Relaxed structures from a DFT study of Ce on Ga's site in GaAl7N8 (Cm)

They can include metastable forms and reference structures, such as a clean host or a free molecule. Learned potentials proposed many of the starting structures, and made any amorphous part.

A periodic cell (Al28CeGa3N32, net moment 1 μB), relaxed in HSE06:
64
Lattice="-5.0094 -6.2314 -5.3961 5.0094 -6.2314 5.3961 -5.0098 -6.2314 5.3975" pbc="T T T"
Al -4.986 -7.855 -2.647
Al -7.516 -9.35 -1.807
N -4.361 -9.396 -1.8
Al -2.471 -9.366 -1.791
N -4.417 -6.231 -1.834
Al -2.511 -6.23 -1.803
Al -2.471 -3.093 -1.789
N -6.974 -12.461 0.005
Al -4.991 -12.461 0.011
Ga -5.022 -9.355 -0.014
N -1.885 -9.369 0.01
N -6.947 -9.32 -0.017
Al -4.986 -6.231 -0.023
N -1.956 -6.231 -0.003
N -1.887 -3.092 0.011
Al -2.592 -10.883 0.921
Al -7.447 -10.848 0.948
N -4.381 -7.781 0.851
Al -2.495 -7.799 0.89
N 0.631 -7.767 0.912
Al -2.494 -4.662 0.89
N 0.63 -4.691 0.91
N -4.471 -10.912 0.958
N 0.729 -10.642 1.059
N 0.729 -1.818 1.06
Al -4.984 -7.798 2.615
N -6.886 -14.023 2.747
Al -5.008 -14.024 2.739
N -1.892 -14.026 2.691
N -6.886 -10.9 2.748
Al -5.007 -10.901 2.739
N -1.889 -10.9 2.689
N -1.872 -7.824 2.673
Al 0.008 -7.795 2.679
Al 0.007 -4.664 2.678
N -1.873 -4.638 2.673
Al 0.025 -10.837 2.75
N -4.261 -6.23 3.268
Al -2.417 -6.231 3.52
N -4.413 -15.602 3.606
N -4.364 -12.462 3.562
Al -2.465 -12.462 3.591
N -4.411 -9.324 3.604
Al -2.505 -9.344 3.588
N 0.649 -9.295 3.596
N 0.517 -6.23 3.57
Al 2.404 -6.23 3.561
Al -4.981 -15.516 5.425
Ga -5.016 -12.461 5.385
N -1.878 -12.461 5.388
Al -4.983 -9.403 5.421
N -1.938 -9.372 5.378
Ga -0.012 -9.337 5.382
Ce -4.984 -6.23 5.383
N 2.744 -6.232 5.391
N 0.628 -10.912 6.246
Al -2.491 -14.002 6.29
Al -2.492 -10.919 6.289
Al -2.438 -7.843 6.342
Al 2.416 -7.81 6.319
N 0.537 -7.78 6.354
Al 0.026 -10.896 8.007
N -1.887 -13.999 8.093
N -1.887 -10.923 8.092

A periodic cell (Al28CeGa3N32, charge -1, net moment 2 μB), relaxed in HSE06 with forces of up to 0.18 eV/Å left:
64
Lattice="-5.0094 -6.2314 -5.3961 5.0094 -6.2314 5.3961 -5.0098 -6.2314 5.3975" pbc="T T T"
Al -4.971 -7.846 -2.638
Al -7.51 -9.351 -1.817
N -4.361 -9.39 -1.783
Al -2.473 -9.368 -1.786
N -4.417 -6.232 -1.798
Al -2.511 -6.236 -1.792
Al -2.48 -3.102 -1.794
N -6.942 -12.461 0.005
N -1.895 -9.365 0.017
N -6.942 -9.319 -0.033
Ga -5.019 -9.342 0.009
Al -4.997 -6.24 0.014
N -1.962 -6.242 0.006
N -1.932 -3.131 0.012
Al -7.439 -10.851 0.942
N -4.473 -10.917 0.945
Al -2.594 -10.885 0.919
N -4.403 -7.781 0.91
Al -2.514 -7.8 0.911
N 0.613 -7.757 0.89
Al -2.509 -4.679 0.898
N 0.609 -4.638 0.88
N 0.76 -10.612 1.085
N 0.76 -1.79 1.095
Al -5.001 -14.026 2.737
N -1.879 -14.026 2.678
N -6.879 -10.914 2.749
Al -4.999 -10.93 2.724
N -1.863 -10.917 2.678
Al -5.009 -7.808 2.733
N -1.863 -7.828 2.68
Al 0.013 -7.799 2.665
N -1.863 -4.636 2.671
Al 0.013 -4.644 2.657
N -6.875 -14.025 2.756
Al 0.043 -10.846 2.751
N -4.231 -6.204 3.269
Al -2.404 -6.227 3.531
N 0.516 -6.223 3.539
Al 2.407 -6.247 3.548
N -4.406 -15.59 3.602
N -4.357 -12.478 3.56
Al -2.461 -12.466 3.581
N -4.361 -9.406 3.558
Al -2.489 -9.364 3.579
N 0.638 -9.296 3.602
Al -4.983 -15.529 5.422
N -1.891 -12.458 5.384
Ga -5.021 -12.434 5.381
N -1.93 -9.367 5.375
Al -5.009 -9.293 5.357
Ga -0.009 -9.343 5.387
Al 0.058 -6.234 5.39
N 2.692 -6.23 5.381
Al -2.51 -14.011 6.272
Al -2.514 -10.905 6.279
N 0.611 -10.915 6.261
Al -2.427 -7.832 6.344
Al 2.425 -7.823 6.296
N 0.54 -7.787 6.354
Al 0.024 -10.893 8.026
N -1.933 -14.019 8.059
N -1.896 -10.925 8.087
Ce 0.001 -12.449 10.769

A periodic cell (Al28CeGa3N32, charge -3, net moment 2 μB), relaxed in HSE06 with forces of up to 0.27 eV/Å left:
64
Lattice="-5.0094 -6.2314 -5.3961 5.0094 -6.2314 5.3961 -5.0098 -6.2314 5.3975" pbc="T T T"
Al -5.029 -7.854 -2.624
Al -2.605 -6.23 -2.04
Al -7.517 -9.406 -1.768
N -4.379 -9.406 -1.766
Al -2.488 -9.368 -1.794
N -4.51 -6.231 -1.765
Al -2.487 -3.093 -1.794
N -2.023 -6.231 -0.084
Ga -0.073 -6.23 -0.053
Ce -9.684 -12.461 0.021
N -2.125 -12.462 0.017
N -6.97 -9.389 0.026
Ga -5.052 -9.404 0.019
N -1.926 -9.347 0.001
Al -0.023 -9.278 0.009
Al -0.023 -3.183 0.009
N -1.926 -3.114 0.001
Al -2.503 -10.897 0.928
N -4.421 -7.804 0.867
Al -2.534 -7.784 0.854
N 0.608 -7.741 0.869
Al -2.534 -4.678 0.854
N 0.608 -4.72 0.869
Al -7.56 -11.047 1.013
N -4.389 -10.93 0.959
N 0.631 -10.497 1.134
N 0.63 -1.964 1.134
Al -5.001 -7.798 2.647
N -1.849 -7.824 2.62
N -1.848 -4.636 2.62
Al -4.975 -14.029 2.722
N -1.924 -14.046 2.748
Al -4.975 -10.894 2.723
N -1.924 -10.877 2.748
Al 0.032 -7.799 2.654
Al 0.033 -4.661 2.654
N -6.822 -14.088 2.772
N -6.822 -10.835 2.772
Al -0.019 -10.838 2.772
N -4.234 -6.23 3.183
Al -2.394 -6.23 3.483
N 0.619 -6.23 3.526
N -4.398 -15.6 3.605
N -4.36 -12.462 3.555
Al -2.471 -12.462 3.619
N -4.398 -9.323 3.605
Al -2.507 -9.286 3.629
N 0.631 -9.285 3.63
Al 2.5 -6.23 3.595
N -1.762 -6.23 5.236
N -1.905 -12.462 5.423
Al -0.006 -12.462 5.423
N -1.961 -9.304 5.422
Ga -0.043 -9.288 5.415
Al 0.092 -6.23 5.364
Al -2.519 -14.043 6.284
Al -2.519 -10.881 6.285
N 0.588 -10.888 6.263
Al 2.507 -7.795 6.324
N 0.621 -7.763 6.355
Al -2.551 -7.645 6.409
Al 0.008 -10.894 8.044
N -1.9 -14.01 8.079
N -1.901 -10.914 8.08

A periodic cell (Al28CeGa3N32, charge -2, net moment 3 μB), relaxed in HSE06 with forces of up to 0.14 eV/Å left:
64
Lattice="-5.0094 -6.2314 -5.3961 5.0094 -6.2314 5.3961 -5.0098 -6.2314 5.3975" pbc="T T T"
Al -5.02 -7.853 -2.633
Al -2.545 -6.23 -1.863
Al -7.531 -9.388 -1.786
N -4.374 -9.401 -1.78
Al -2.488 -9.356 -1.8
N -4.448 -6.23 -1.799
Al -2.488 -3.105 -1.8
N -2.143 -12.462 0.003
Ga -5.025 -9.386 0.004
N -6.949 -9.34 -0.001
N -1.915 -9.342 0
Al -0.011 -9.286 0.016
Al -5.002 -6.23 0.006
N -1.991 -6.23 -0.03
Ga -0.039 -6.23 -0.031
Al -0.011 -3.175 0.016
N -1.915 -3.119 0
Al -7.509 -10.9 0.942
Al -2.515 -10.899 0.915
N -4.405 -7.797 0.855
Al -2.52 -7.791 0.889
N 0.614 -7.752 0.887
Al -2.52 -4.67 0.889
N 0.614 -4.709 0.887
N -4.405 -10.926 0.957
N 0.685 -10.527 1.127
N 0.685 -1.934 1.127
Al -5.012 -7.802 2.63
N -6.871 -14.03 2.741
Al -4.997 -14.02 2.719
N -1.916 -14.041 2.726
N -6.871 -10.893 2.741
Al -4.997 -10.903 2.719
N -1.916 -10.883 2.726
N -1.857 -7.817 2.656
Al 0.023 -7.793 2.671
Al 0.023 -4.668 2.671
N -1.857 -4.643 2.656
Al -0.011 -10.839 2.763
N -4.27 -6.23 3.157
Al -2.441 -6.23 3.531
N -4.422 -15.589 3.6
N -4.371 -12.462 3.557
Al -2.476 -12.462 3.598
N -4.422 -9.334 3.6
Al -2.522 -9.303 3.611
N 0.635 -9.291 3.616
N 0.584 -6.23 3.559
Al 2.478 -6.23 3.59
N -1.895 -12.462 5.4
N -1.94 -9.352 5.395
Ga -0.016 -9.306 5.4
Ce -4.712 -6.23 5.388
N -1.849 -6.23 5.366
Al 0.051 -6.23 5.393
Al -2.512 -14.02 6.284
Al -2.512 -10.904 6.284
N 0.605 -10.896 6.251
Al -2.5 -7.791 6.338
Al 2.494 -7.793 6.311
N 0.604 -7.766 6.353
Al -0.003 -10.89 8.026
N -1.911 -14.017 8.076
N -1.911 -10.906 8.076

A periodic cell (Al28CeGa3N32, charge +1), relaxed in DD-RSH-CAM with forces of up to 0.12 eV/Å left:
64
Lattice="-5.0094 -6.2314 -5.3961 5.0094 -6.2314 5.3961 -5.0098 -6.2314 5.3975" pbc="T T T"
Al -4.997 -7.846 -2.636
Al -7.515 -9.351 -1.806
N -4.363 -9.387 -1.814
Al -2.472 -9.364 -1.792
N -4.413 -6.23 -1.836
Al -2.505 -6.23 -1.804
Al -2.472 -3.097 -1.791
N -7.013 -12.461 0.005
Al -5.024 -12.462 0.012
Ga -5.015 -9.352 -0.014
N -1.89 -9.366 0.009
N -6.951 -9.323 -0.012
Al -4.99 -6.23 -0.022
N -1.953 -6.23 -0.006
N -1.89 -3.094 0.009
N -4.454 -10.928 0.942
Al -2.577 -10.876 0.926
Al -7.442 -10.843 0.947
N -4.38 -7.771 0.864
Al -2.493 -7.794 0.888
N 0.632 -7.78 0.921
Al -2.493 -4.666 0.888
N 0.632 -4.68 0.921
N 0.693 -10.701 1.02
N 0.692 -1.76 1.02
Al -4.995 -7.813 2.612
N -6.89 -14.025 2.735
Al -5.005 -14.017 2.728
N -1.892 -14.026 2.692
N -6.89 -10.898 2.735
Al -5.006 -10.907 2.728
N -1.892 -10.898 2.692
N -1.879 -7.813 2.677
Al 0.007 -7.792 2.687
Al 0.007 -4.669 2.687
N -1.879 -4.647 2.677
Al 0.013 -10.846 2.761
N -4.3 -6.23 3.345
Al -2.414 -6.23 3.518
N -4.413 -15.598 3.603
N -4.369 -12.462 3.56
Al -2.473 -12.462 3.592
N -4.413 -9.325 3.603
Al -2.506 -9.341 3.59
N 0.646 -9.305 3.582
N 0.535 -6.23 3.593
Al 2.421 -6.23 3.558
Al -4.994 -15.502 5.411
Ga -5.011 -12.462 5.389
N -1.881 -12.462 5.387
Al -4.994 -9.421 5.411
N -1.942 -9.368 5.384
Ga -0.005 -9.34 5.382
Ce -4.951 -6.232 5.383
N 2.877 -6.23 5.394
Al -2.49 -14 6.289
Al -2.49 -10.924 6.289
N 0.629 -10.921 6.261
Al -2.433 -7.849 6.343
N 0.556 -7.764 6.338
Al 2.432 -7.816 6.322
Al 0.014 -10.88 8.009
N -1.888 -14.001 8.095
N -1.888 -10.922 8.095

A periodic cell (Al28CeGa3N32, net moment 1 μB), relaxed in DD-RSH-CAM:
64
Lattice="-5.0094 -6.2314 -5.3961 5.0094 -6.2314 5.3961 -5.0098 -6.2314 5.3975" pbc="T T T"
Al -4.982 -7.854 -2.648
N -4.36 -9.396 -1.802
Al -2.471 -9.366 -1.79
Al -7.514 -9.348 -1.807
N -4.416 -6.23 -1.83
Al -2.511 -6.23 -1.802
Al -2.471 -3.094 -1.79
N -6.975 -12.462 0.002
Al -4.991 -12.462 0.012
Ga -5.021 -9.354 -0.014
N -1.889 -9.368 0.011
N -6.949 -9.32 -0.016
Al -4.986 -6.23 -0.021
N -1.955 -6.23 -0.003
N -1.889 -3.092 0.011
Al -2.598 -10.881 0.923
Al -7.451 -10.848 0.948
N -4.381 -7.779 0.851
Al -2.495 -7.797 0.889
N 0.632 -7.772 0.912
Al -2.495 -4.663 0.889
N 0.631 -4.689 0.912
N -4.473 -10.913 0.958
N 0.728 -10.642 1.059
N 0.727 -1.818 1.059
Al -4.979 -7.796 2.611
N -6.886 -14.023 2.747
Al -5.009 -14.022 2.738
N -1.889 -14.024 2.689
N -6.886 -10.9 2.747
Al -5.009 -10.902 2.738
N -1.889 -10.899 2.689
Al 0.028 -10.838 2.749
N -1.871 -7.824 2.672
Al 0.008 -7.797 2.678
Al 0.008 -4.663 2.678
N -1.87 -4.636 2.672
N -4.253 -6.23 3.261
Al -2.412 -6.23 3.515
N -4.411 -15.598 3.604
N -4.364 -12.462 3.559
Al -2.466 -12.462 3.59
N -4.411 -9.325 3.604
Al -2.505 -9.344 3.589
N 0.649 -9.296 3.594
N 0.516 -6.23 3.569
Al 2.401 -6.23 3.565
Al -4.982 -15.52 5.424
Ga -5.012 -12.462 5.386
N -1.879 -12.462 5.389
Al -4.982 -9.403 5.424
N -1.939 -9.372 5.38
Ga -0.012 -9.338 5.382
Ce -4.988 -6.23 5.376
N 2.737 -6.23 5.396
N 0.629 -10.913 6.247
Al -2.492 -14.004 6.291
Al -2.492 -10.92 6.291
Al -2.441 -7.844 6.344
Al 2.411 -7.811 6.319
N 0.536 -7.779 6.354
Al 0.03 -10.896 8.008
N -1.885 -13.998 8.096
N -1.885 -10.925 8.096

A periodic cell (Al28CeGa3N32, charge -1, net moment 2 μB), relaxed in DD-RSH-CAM:
64
Lattice="-5.0094 -6.2314 -5.3961 5.0094 -6.2314 5.3961 -5.0098 -6.2314 5.3975" pbc="T T T"
Al -5.022 -7.729 -2.706
Al -7.526 -9.36 -1.792
N -4.378 -9.345 -1.835
Al -2.49 -9.348 -1.796
Al -2.491 -6.23 -1.773
Al -2.49 -3.113 -1.796
N -4.358 -6.23 -1.723
Ce -9.989 -12.461 0.011
N -1.895 -9.367 0.012
N -6.933 -9.319 -0.013
Ga -5.009 -9.343 -0.04
Al -4.972 -6.23 0.02
N -1.937 -6.23 0.025
N -1.895 -3.094 0.012
N -4.472 -10.909 0.944
Al -2.587 -10.894 0.933
Al -7.435 -10.846 0.946
N -4.38 -7.795 0.871
Al -2.498 -7.801 0.902
N 0.634 -7.772 0.907
Al -2.498 -4.66 0.902
N 0.634 -4.688 0.908
N 0.763 -10.615 1.036
N 0.763 -1.846 1.036
Al -4.987 -7.797 2.621
N -6.871 -14.016 2.748
Al -4.996 -14.023 2.73
N -1.949 -14.048 2.72
Al -0.012 -10.962 2.689
N -6.871 -10.907 2.748
Al -4.996 -10.9 2.73
N -1.949 -10.875 2.719
N -1.866 -7.825 2.679
Al 0.011 -7.821 2.675
N -1.867 -4.636 2.68
Al 0.011 -4.639 2.675
N -4.246 -6.23 3.221
Al -2.416 -6.23 3.509
N -4.423 -15.602 3.605
N -4.372 -12.462 3.565
Al -2.475 -12.462 3.591
N -4.423 -9.322 3.605
Al -2.517 -9.332 3.604
N 0.631 -9.346 3.561
N 0.515 -6.23 3.551
Al 2.401 -6.23 3.559
Al -4.985 -15.521 5.418
Ga -5.007 -12.462 5.393
N -1.875 -12.462 5.397
Al -4.985 -9.402 5.418
N -1.923 -9.372 5.383
Ga 0 -9.349 5.356
N -1.955 -6.23 5.394
Al 0.033 -6.23 5.396
N 2.718 -6.23 5.378
Al -2.49 -14.01 6.29
Al -2.49 -10.913 6.29
N 0.629 -10.897 6.267
Al -2.426 -7.846 6.342
N 0.537 -7.783 6.34
Al 2.422 -7.798 6.329
Al 0.022 -10.895 8.018
N -1.895 -14.007 8.095
N -1.896 -10.917 8.095

A periodic cell (Al28CeGa3N32, charge -2, net moment 3 μB), relaxed in DD-RSH-CAM with forces of up to 0.12 eV/Å left:
64
Lattice="-5.0094 -6.2314 -5.3961 5.0094 -6.2314 5.3961 -5.0098 -6.2314 5.3975" pbc="T T T"
Al -5.018 -7.869 -2.623
Al -2.552 -6.232 -1.881
Al -7.525 -9.381 -1.788
N -4.371 -9.411 -1.767
Al -2.487 -9.359 -1.799
N -4.458 -6.231 -1.805
Al -2.484 -3.099 -1.796
N -2.17 -12.466 0.005
Ga -5.028 -9.388 0.012
N -6.953 -9.345 -0.001
N -1.912 -9.346 -0.001
Al -0.008 -9.276 0.023
Al -5.002 -6.229 0
N -1.994 -6.231 -0.039
Ga -0.039 -6.233 -0.033
Al -0.01 -3.191 0.027
N -1.914 -3.116 0.003
Al -2.52 -10.903 0.914
N -4.405 -7.793 0.854
Al -2.522 -7.792 0.879
N 0.619 -7.747 0.888
Al -2.522 -4.671 0.882
N 0.615 -4.72 0.891
Al -7.513 -10.901 0.962
N -4.41 -10.925 0.964
N 0.692 -10.507 1.128
N 0.675 -1.967 1.147
Al -5 -7.792 2.627
N -1.854 -7.822 2.646
N -6.869 -14.038 2.74
Al -4.999 -14.021 2.719
N -1.914 -14.036 2.724
N -6.864 -10.886 2.75
Al -4.995 -10.902 2.723
N -1.912 -10.88 2.726
Al 0.026 -7.795 2.668
Al 0.023 -4.667 2.672
N -1.859 -4.642 2.654
Al -0.004 -10.829 2.757
N -4.251 -6.22 3.159
Al -2.424 -6.238 3.512
N -4.416 -15.596 3.602
N -4.37 -12.463 3.556
Al -2.475 -12.458 3.599
N -4.422 -9.326 3.605
Al -2.522 -9.301 3.613
N 0.639 -9.286 3.618
N 0.578 -6.231 3.555
Al 2.47 -6.231 3.595
N -1.855 -6.216 5.344
N -1.893 -12.461 5.4
N -1.944 -9.347 5.398
Ga -0.021 -9.304 5.399
Ce -4.704 -6.24 5.394
Al 0.049 -6.226 5.393
N 0.605 -10.895 6.244
Al -2.51 -14.02 6.285
Al -2.513 -10.902 6.285
Al -2.521 -7.785 6.342
Al 2.483 -7.792 6.311
N 0.592 -7.766 6.354
Al 0.004 -10.889 8.013
N -1.901 -14.012 8.08
N -1.904 -10.911 8.079

A periodic cell (Al28CeGa3N32, charge -3, net moment 2 μB), relaxed in DD-RSH-CAM with forces of up to 0.15 eV/Å left:
64
Lattice="-5.0094 -6.2314 -5.3961 5.0094 -6.2314 5.3961 -5.0098 -6.2314 5.3975" pbc="T T T"
Al -5.026 -7.864 -2.627
Al -2.604 -6.229 -2.046
Al -7.519 -9.407 -1.768
N -4.375 -9.412 -1.766
Al -2.484 -9.371 -1.793
N -4.512 -6.23 -1.776
N -2.021 -6.23 -0.082
Ga -0.069 -6.229 -0.052
Ce -9.688 -12.457 0.012
N -2.157 -12.458 0.015
N -6.971 -9.379 0.022
Ga -5.052 -9.405 0.017
N -1.923 -9.35 0.001
Al -0.02 -9.268 0.02
Al -0.019 -3.19 0.018
N -1.922 -3.11 0.001
Al -2.513 -10.897 0.925
N -4.417 -7.802 0.856
Al -2.531 -7.784 0.851
N 0.611 -7.736 0.876
Al -2.531 -4.676 0.851
N 0.612 -4.722 0.874
Al -7.561 -11.031 1.016
N -4.398 -10.93 0.963
N 0.634 -10.476 1.15
N 0.644 -1.98 1.14
Al -4.998 -7.799 2.63
N -1.851 -7.825 2.62
N -1.849 -4.636 2.618
Al -4.975 -14.033 2.728
N -1.922 -14.047 2.745
Al -4.976 -10.892 2.726
N -1.923 -10.881 2.744
Al 0.03 -7.797 2.657
Al 0.031 -4.663 2.655
N -6.819 -14.091 2.778
N -6.821 -10.831 2.775
Al -0.019 -10.825 2.778
N -4.23 -6.236 3.167
Al -2.393 -6.228 3.476
N 0.613 -6.23 3.529
N -4.401 -15.61 3.61
N -4.36 -12.462 3.555
Al -2.47 -12.464 3.617
N -4.398 -9.315 3.608
Al -2.507 -9.291 3.625
N 0.634 -9.278 3.636
Al 2.525 -9.321 3.604
Al 2.491 -6.23 3.595
N -1.775 -6.238 5.234
N -1.904 -12.462 5.421
Al -0.005 -12.462 5.412
N -1.961 -9.312 5.417
Ga -0.042 -9.287 5.419
Al 0.082 -6.232 5.368
Al -2.518 -14.039 6.287
Al -2.517 -10.883 6.287
N 0.592 -10.892 6.255
Al 2.501 -7.792 6.322
N 0.616 -7.763 6.362
Al -2.546 -7.66 6.419
Al 0.015 -10.9 8.032
N -1.897 -14.006 8.082
N -1.895 -10.918 8.082
